Calculations on a neutral Cu interstitial in Hf2Cu2Ga (P4/mbm) (30-atom cell) with HSE06 yield a DOS within ~0.4 eV of E$_F$ of 0.409 states/eV per atom.

With r2SCAN, we obtain for the (001) surface of NaRuPb2O6 (P21/c) (8.1 Å film) a mean nearest-neighbour (NN) spacing of 2.010 angstrom, a vertical distance between the film's topmost and bottommost nuclei of 7.880 angstrom and a minimum interatomic distance of 1.772 angstrom.

With HSE06, we obtain for the neutral point defect v$_{Al}$ (next to 3 N) in GaAlNAs (Cm, no. 8) (36-atom simulation cell, with respect to the elemental phases) (remark: doubtful: it includes the strain energy of another functional's geometry) a defect formation enthalpy ΔH$_f$ of 5.01 eV.

Calculations on a (10$\bar{1}$0) slab of VMoSi (vanadium molybdenum silicide) (P$\bar{6}$2m, no. 189) (17.2 Å thick film) with r2SCAN yield a mean nearest-neighbour (NN) spacing of 2.460 angstrom, a vertical distance between the film's topmost and bottommost nuclei of 15.59 angstrom and a minimum interatomic distance of 2.344 angstrom.

Calculations on a sheet of plumboselite (Pb$_3$SeO$_5$) (Cmc2$_1$, no. 36) (thickness 1 layer) with rVV10 yield a cleavage energy E$_{cl}$ of 0.67 J/m².

With PBEsol, we obtain for a (11$\bar{2}$0) slab of magnesium oxide (P6$_3$mc, no. 186) (6.5 Å thick film) an ionization potential of 5.65 eV. In experiments on MgO (Fm-3m), the ionisation energy is 9.1 eV (UPS).

Calculations on the (110) surface of Fe3AlSi2 (P4/mmm) (5.8 Å film) with r2SCAN (remark: doubtful) yield a surface energy σ of 2.07 J/m².

With LAK, we obtain for HfSn$_2$SiO$_8$ (Immm, no. 71) an electron effective mass of 0.34 m0.

With r2SCAN, we obtain for a (100) slab of Ag-Cu compound Ag$_3$Cu (P4/nmm, no. 129) (7.1 Å thick film) a surface energy σ of 1.17 J/m².

With r2SCAN, we obtain for the point defect Pt$_{Fe}$ (next to 12 Ni) in Mn-Fe-Ni compound MnFe$_3$Ni$_8$ (F222, no. 22) (substituted fraction x = 1/9) a DOS within ~0.4 eV of E$_F$ of 0.727 states/eV per atom, a spin polarization around the Fermi energy of -59.19 %, a net spin magnetisation per cell of 51.84 Bohr magnetons and a maximum atom-resolved spin moment of 3.596 Bohr magnetons.

Calculations on the neutral point defect v$_{N}$ in Zr$_3$TaC$_2$N$_2$ (R$\bar{3}$m, no. 166) (32-atom simulation cell, with respect to the elemental phases) with SevenNet-0 (machine-learned potential) yield a defect formation enthalpy ΔH$_f$ of 3.13 eV.

Calculations on the (11-20) surface of TiCuAl2 (R-3m) (7.1 Å film) with PBEsol yield a DOS within ~0.2 eV of E$_F$ of 0.807 states/eV per atom.